bare ruthenium (0001) substrate, band of the bend of CH bonded to two C and Ru (mixed with the bend of CH bonded to two C; the 3rd highest in wavenumber of 6 such; 2 modes per cell) at the reacting site before the step C5H5* + H* → CpH (earlier: CpH dissociates at a bond to H), lateral cell size 1.0 nm² by PBEsol (remark: such values missed their lab check in r2SCAN+rVV10) => intensity-weighted ⟨ν̃_harm⟩ 1016 1/cm
a-InGaZnO4 with 6.9 surface OH sites per nm², band of the bend of OH bonded to Ga (mixed with the bend of OH bonded to two Zn; one mode per cell) at the reacting site before the step O-SiH3* + H2O → O-SiH2(OH)* + H2 (earlier: SiH3(NiPr2) binds at O-H and loses NiPr2 as HNiPr2), lateral cell size 1.2 nm² by r²SCAN+rVV10 (remark: such values missed their lab check in r2SCAN+rVV10; one small patch, and a learned potential made the glass) => harmonic vibrational wavenumber ν̃ 814 1/cm
alpha-cristobalite SiO2 (101) surface carrying 4.9 × 10¹⁴ single silanols/cm², band of the bend of OH bonded to Ru and Si (one mode per cell) at the reacting site before the step O-Ru(EtCp)* + N2H4 → O-Ru(NHNH2)* + EtCpH (earlier: Ru(EtCp)(dmpd) binds at O-H and loses dmpd as Hdmpd; dmpd = 2,4-dimethylpentadienyl), lateral cell size 1.6 nm² by rev-vdW-DF2 (remark: such values missed their lab check in r2SCAN+rVV10) => harmonic vibrational wavenumber ν̃ 953 1/cm
β-Si3N4(0001) surface terminated with 6.0 NH2 and 6.0 NH per nm², band of the rock of NH2 bonded to Si (mixed with the bend of CH bonded to two C and Ru; 2 modes per cell) at the reacting site after the step N-H* + Ru(EtCp)(dmpd) → N-Ru(EtCp)* + Hdmpd (dmpd = 2,4-dimethylpentadienyl), lateral cell size 1.5 nm² by rev-vdW-DF2 (remark: such values missed their lab check in r2SCAN+rVV10; the product may have lower forms) => intensity-weighted ⟨ν̃_harm⟩ 890 1/cm
wurtzite GaN (P63mc), Li interstitial defect complexed with Ga-site B, charge +1, Cs symmetry, local vibrational mode: the 3rd highest of 9, in a phonon gap by RPBE at r²SCAN's lattice (remark: its lab check passed, but had no case like this) => ω_harm 528 1/cm
bare Mo(110), band of the up-and-down vibration of H bonded to three Mo (mixed with the in-plane vibration of H bonded to three Mo; one mode per cell) at the reacting site after the step H2O → OH* + H* (H2O dissociates at a bond to H), 1.1 nm² cell by r²SCAN+rVV10 (remark: such values missed their lab check in r2SCAN+rVV10; the product may have lower forms) => harmonic vibrational wavenumber ν̃ 1269 1/cm, harmonic vibrational frequency upon H-to-D isotopic substitution 898 1/cm
diamond-cubic Ge (Fd-3m), C on Ge's site next to S on Ge's site, at the measured lattice, charge +1, C3v symmetry, local vibrational mode: the highest of 2, 2-fold degenerate by PBEsol => harmonic vibrational frequency (64-site supercell, single k-point) 658 1/cm
hydroxylated monoclinic ZrO2(001), with 7.5 bridging OH per nm², band of the O-H stretch of hydrogen-bonded OH bonded to two Zr (one mode per cell) at the reacting site after the step O-H* + HfCl4 → O-HfCl3* + HCl, 1.1 nm² cell by r²SCAN+rVV10 (remark: such values missed their lab check in r2SCAN+rVV10; the product may have lower forms) => harmonic vibrational wavenumber ν̃ 3262 1/cm, harmonic vibrational frequency upon H-to-D isotopic substitution 2376 1/cm
AlN(10-10) with 1 ML OH atop surface Al and 1 ML H atop surface N (one per site), band of the bend of NH bonded to three Al (the higher in wavenumber of 2 such; one mode per cell) at the reacting site after the step O-H* + HfCl4 → O-HfCl3* + HCl, lateral cell size 0.9 nm² by rev-vdW-DF2 (remark: the product may have lower forms) => harmonic vibrational wavenumber ν̃ 1000 1/cm
zinc-blende InP (F-43m), In-site Sn complexed with a P-on-In antisite defect, charge +1, Cs symmetry, local vibrational mode: the highest of 11 by RPBE at r²SCAN's lattice => harmonic vibrational frequency (64-site supercell, single k-point) 402 1/cm
zinc-blende ZnS (F-43m), interstitial H next to interstitial H, charge 0, D2d symmetry, local vibrational mode: the highest of 4, mainly a stretch of H-H by PBEsol at r²SCAN's lattice => harmonic vibrational frequency (64-site supercell, single k-point) 3955 1/cm
CuAu-I ordered In0.5Ga0.5As (P-4m2), In-site Si, In and Ga in alternate (001) planes (the real alloy is mostly random), charge +1, D2d symmetry, local vibrational mode: the 2nd highest of 2, 2-fold degenerate by HSE06 at r²SCAN's lattice => harmonic vibrational frequency (64-site supercell, single k-point) 360 1/cm
α-Al2O3 (R-3c), C on Al's site next to a vacancy of Al, charge +3, C3 symmetry, local vibrational mode: the highest of 2, 2-fold degenerate by r2SCAN (remark: its lab check passed, but had no case like this; the ground state's spin is unsure) => ω_harm 1466 1/cm, harmonic frequency from the reduced set of displacements used to compare functionals 1468 1/cm, ω_harm (¹²C → ¹³C at the defect's C) 1423 1/cm
H-passivated Si(100)-2×1 surface made up of H–Si–Si–H dimers, band of the rock of CH3 bonded to C (mixed with the C-C stretch of CH3 bonded to C; rock of CH2 bonded to C and N; the higher in wavenumber of 2 such; 7 modes per cell) at the reacting site after the step Si-H* + Hf(NEt2)4 → Si-Hf(NEt2)3* + HNEt2, lateral cell size 1.2 nm² by r²SCAN+rVV10 (remark: the product may have lower forms) => intensity-weighted ⟨ν̃_harm⟩ 1097 1/cm, harmonic vibrational frequency upon H-to-D isotopic substitution 903 1/cm
bare iridium (111) substrate, band of the bend of CH bonded to two C and Ir (mixed with the skeletal bend at CH bonded to two C and Ir; the 6th highest in wavenumber of 6 such; one mode per cell) at the reacting site after the step Pt(MeCp)Me3 → Pt(MeCp)Me2* + Me*, lateral cell size 1.0 nm² by PBEsol (remark: such values missed their lab check in r2SCAN+rVV10; other bonds also changed, which the equation doesn't show; the product may have lower forms) => harmonic vibrational wavenumber ν̃ 579 1/cm
bixbyite In2O3 (Ia-3), Zr on In's site next to interstitial O, charge -1, C1 symmetry, local vibrational mode: the 2nd highest of 5 by RPBE at r²SCAN's lattice (remark: its lab check passed, but had no case like this) => harmonic vibrational frequency (80-site supercell, single k-point) 696 1/cm